PET-OMAD-S (machine-learned potential) predicts that Ag3AuS2 (Ibam) (remark: doubtful: it relaxed to a cell whose proportions differ from the given one's by over 8%) has a lowest zone-centre optic mode frequency (negative when imaginary) of 20.73 cm^-1.
DFT (r2SCAN) predicts that SrCaMg2Hg4Al4 (C2/m) has a heat of formation of -0.27 eV per atom.
optB88-vdW gives the (100) surface of BaZrIr (P4/nmm) (7.0 Å film) an electronic density of states near the Fermi level (within about 0.2 eV) of 1.502 states/eV per atom.
DFT-PBEsol gives Si substituting for Ga in Hf2TiGa2 (P4/mbm) (1 in 12) a substitution energy E_sub of -1.03 eV.